At the GGA-PBEsol level, the (010) surface plane of Al2GaP2As (Imm2) (5.9 Å thin film) shows a valence band maximum below the vacuum level of 5.40 eV.
According to r²SCAN, the (100) surface plane of Ba2PbF6 (Immm) (4.3 Å thin film) has an E_vac − E_CBM of 0.58 eV.
At the GGA-PBEsol level, the (010) surface plane of Fe2HfSi2 (Pbcm) (3.5 Å thin film) shows a specific surface energy of 2.64 J/m^2.
According to DFT-LDA, a P_Te center (site 1 of 2) in Sc6As2Te3Se (P-1) (1 out of 9) has a DOS near EF (about ±0.4 eV) of 0.506 states/eV per atom.
According to N12, the (110) surface of Sc3Ru2Ga (P4/mmm) (9.1 Å film) (remark: doubtful: it includes the strain energy of another functional's geometry) has a specific surface energy of 1.92 J/m^2.
At the HSE level, the (110) surface plane of Cs2BiF6 (Fm-3m) (9.9 Å thin film) (remark: doubtful: it includes the strain energy of another functional's geometry) shows a specific surface energy of 0.00 J/m^2.
At the r2SCAN+rVV10 level, ordered Sn0.625Ge0.375O (Pmm2) shows a cell parameter a of 5.234 Å, a b-axis length of 5.241 Å, a unit-cell parameter c of 9.261 Å, a ρ_calc of 6.140 g/cm^3, an average nearest-neighbor distance of 2.110 Å and an average interlayer spacing of 9.261 Å.
According to r²SCAN, the (11-20) surface of CdSnO3 (R3c) (11.1 Å film) has an E_vac − E_CBM of 5.50 eV.